Simulation summary

## In0.6875Ga0.3125P/Ge on Ge(110)
HSE06 + spin-orbit coupling results
VBM of In0.6875Ga0.3125P relative to Ge: -0.869 eV
calculated band gap E_g of In0.6875Ga0.3125P: 1.69 eV
calculated band gap E_g of Ge: 0.716 eV

## bcc Na(110) on cubic AcH2(111)
r2SCAN+rVV10 results
work of separation: 0.568 J/m^2
shortest nearest-neighbour distance across the interface: 2.45 Å
contact potential difference V_CPD: 0.577 eV

## cubic Ge(100) covered by cubic GeTe(110), coincidence cell 4
r2SCAN+rVV10 with HSE06 band edges results
VBM of GeTe relative to Ge: 0.119 eV
CBM of GeTe relative to Ge: -0.270 eV

## ML phosphorene contacted by W(100)
r2SCAN+rVV10 results
remark: the sheet didn't stay whole
work per unit area to rigidly separate the interface: 7.05 J/m^2
interfacial spacing: 1.57 Å
WF of the contact: 4.20 eV
vacuum level shift on adding the 2D layer: 0.257 eV

## orthorhombic RuGa2(010) on orthorhombic BaBr2(001)
r2SCAN+rVV10 results
work of separation: 0.685 J/m^2
shortest nearest-neighbour distance across the interface: 2.63 Å
interfacial dipole: 1.19 eV

## a-Zr0.8La0.2O1.9/4H-SiC
r2SCAN with hybrid band edges results
remark: a learned potential made the glass
valence band offset (VBO, hole barrier): 2.17 eV

## YFe2Si2 (I4/mmm, no. 139)
DFT (r2SCAN) results
theoretical density: 5.47 g/cc
energy above the convex hull of competing phases: -33 meV per atom
cohesive energy per atom: 5.14 eV atom⁻¹
density of states at the Fermi level: 0.27 per eV per atom

## antifluorite K2Te(110) on orthorhombic Sr2SnS4(100), coincidence cell 2
r2SCAN+rVV10 results
work of separation: 0.480 J/m^2
shortest nearest-neighbour distance across the interface: 3.07 Å
interfacial dipole: 0.792 eV

## P42/mnm RuO2(110) on Pmn21 Ag3AsS4(010)
r2SCAN+rVV10 results
shortest nearest-neighbour distance across the interface: 2.24 Å
interfacial dipole: 0.286 eV

## tetragonal LuPO4(110) on trigonal BaSb2O6(11-20)
r2SCAN+rVV10 results
work of separation: 1.16 J/m^2
shortest nearest-neighbour distance across the interface: 2.04 Å
interfacial dipole: 1.46 eV

## cubic NaBr(100) covered by cubic Mg3NF3(100)
r2SCAN+rVV10 with HSE06 band edges results
VBM of Mg3NF3 relative to NaBr: 0.420 eV
CBM of Mg3NF3 relative to NaBr: 0.565 eV

## Yb contact on Cd2SeTe(001)
DFT (r2SCAN) results
energy per unit interface area: -3.45 J/m^2

## Ni3ZnSi2 (P1, no. 1)
DFT (r2SCAN) results
bulk modulus: 191 GPa

## P-3m1 TiSe2(0001) on C2/m BiSe2(100)
r2SCAN+rVV10 results
remark: this method failed a lab check: work of separation
work of separation: 0.274 J/m^2

## orthorhombic Cu3Sn(001) on fcc Au(100)
r2SCAN+rVV10 results
work of separation: 2.08 J/m^2
shortest nearest-neighbour distance across the interface: 2.56 Å
contact potential difference V_CPD: -0.507 eV

## I4/mcm Mo5Si3(100) on R-3 NiTiO3(10-11)
r2SCAN+rVV10 results
shortest nearest-neighbour distance across the interface: 1.75 Å
interfacial dipole: 0.407 eV

## cubic ThN(100) deposited on orthorhombic Ca2Sn(001)
r2SCAN+rVV10 with HSE06 band edges results
remark: this method failed a lab check: a barrier's change between two metals on one substrate
n-SBH: 0.258 eV
p-SBH: 0.121 eV

## rock-salt InTe(100) on cubic AlAs(110)
r2SCAN+rVV10 results
remark: this method failed a lab check: work of separation
work of separation: 0.494 J/m^2

## R3m InSe(0001) on Pmc21 AlInN2(110) [wurtzite (10-10)]
r2SCAN+rVV10 results
work of separation: 0.420 J/m^2
shortest nearest-neighbour distance across the interface: 2.89 Å
interfacial dipole: -0.307 eV

## rhombohedral Bi(01-15) deposited on cubic BaS(100)
r2SCAN+rVV10 with HSE06 band edges results
remark: this method failed a lab check: a barrier's change between two metals on one substrate
n-SBH: 1.45 eV
p-SBH: 1.62 eV

## Fm-3m LiBr(100) on Fd-3m Ge(100), fit 3
r2SCAN+rVV10 with HSE06 band edges results
VBM of LiBr relative to Ge: -3.43 eV
CBM of LiBr relative to Ge: 2.04 eV

## trigonal TiTe2(0001) on cubic BeS(110)
r2SCAN+rVV10 results
remark: this method failed a lab check: work of separation
work of separation: 0.219 J/m^2

## WSeS/In2Se3-tet van der Waals heterostructure
HSE06 with r2SCAN's spin-orbit shift results
calculated band gap E_g of In2Se3-tet: 1.50 eV
calculated band gap E_g of WSeS: 1.90 eV

## HgI2/antimonene van der Waals heterostructure
r2SCAN+rVV10 with HSE06 band edges results
remark: this method failed a lab check: barrier for holes
VBM of antimonene relative to HgI2: 1.47 eV

## TiSi on Si(001)
r2SCAN with HSE06 band edges results
remark: this method failed a lab check: a barrier's change between two nitrides or other such compounds on Si or Ge
n-SBH: 0.472 eV
p-SBH: 0.646 eV

## Pm-3m YMg(100) on Fm-3m Ir(100), fit 3
r2SCAN+rVV10 results
work of separation: 5.06 J/m^2
shortest nearest-neighbour distance across the interface: 2.87 Å
contact potential difference V_CPD: -2.68 eV

## fcc Pd(110) on tetragonal NbTe4(110)
r2SCAN+rVV10 results
work of separation: 2.50 J/m^2
shortest nearest-neighbour distance across the interface: 2.51 Å
contact potential difference V_CPD: 0.914 eV

## β-Ga1.75In0.25O3–β-Al1.25In0.25Ga0.5O3 heterointerface, strained to β-Al0.25Ga1.75O3 (−201)
a dielectric-dependent hybrid + spin-orbit coupling results
remark: this method failed a lab check: barrier for holes
VBM of β-Ga1.75In0.25O3 relative to β-Al1.25In0.25Ga0.5O3: 0.289 eV

## hexagonal Hf(10-11) on tetragonal CuBSe2(110)
r2SCAN+rVV10 results
remark: this method failed a lab check: work of separation
work of separation: 3.09 J/m^2

## Cd0.3125Zn0.6875Se–Zn0.5625Mg0.4375S0.3125Se0.5Te0.1875 heterointerface, strained to Zn0.875Cd0.125Se (001)
HSE06 + spin-orbit coupling results
CBM of Zn0.5625Mg0.4375S0.3125Se0.5Te0.1875 relative to Cd0.3125Zn0.6875Se: 0.528 eV
VBM of Cd0.3125Zn0.6875Se relative to Zn0.5625Mg0.4375S0.3125Se0.5Te0.1875: 0.0944 eV
calculated band gap E_g of Cd0.3125Zn0.6875Se: 1.90 eV
calculated band gap E_g of Zn0.5625Mg0.4375S0.3125Se0.5Te0.1875: 2.52 eV

## Ge0.03125Si0.96875–Ge heterointerface, strained to Si (001)
HSE06 + spin-orbit coupling results
CBM of Ge relative to Ge0.03125Si0.96875: 0.385 eV
VBM of Ge0.03125Si0.96875 relative to Ge: -1.03 eV
calculated band gap E_g of Ge0.03125Si0.96875: 1.10 eV
calculated band gap E_g of Ge: 0.455 eV

## β-Al0.25In0.5Ga1.25O3–β-Al0.25In0.25Ga1.5O3 heterointerface, strained to β-Al0.25In0.5Ga1.25O3 (010)
a dielectric-dependent hybrid + spin-orbit coupling results
remark: this method failed a lab check: barrier for holes
VBM of β-Al0.25In0.5Ga1.25O3 relative to β-Al0.25In0.25Ga1.5O3: 0.0766 eV